When Cu diffusion along the Σ11 (332)[1-10] symmetric tilt grain boundary in fcc Al is calculated with GGA-PBEsol (remark: the same calculation in r2SCAN missed its lab check; may depend on the cell's width), the activation energy for migration of the Cu interstitial or interstitialcy along [11-3] is 1.39 eV.
We ran GGA-PBEsol on Cu atom migration along the coincidence-matched Ir(111)/TiN(111) heterointerface with N-terminated TiN (near-coincidence 16:13 cell, rotated through 13.9°, TiN layer under 0.8% and 0.8% in-plane strain) (remark: the same calculation in r2SCAN missed its lab check; an idealized interface) and found that its activation energy for migration of the Cu interstitial or interstitialcy along [-101] is 1.75 eV and its activation energy for migration of the Cu interstitial or interstitialcy along [1-21] is 1.75 eV.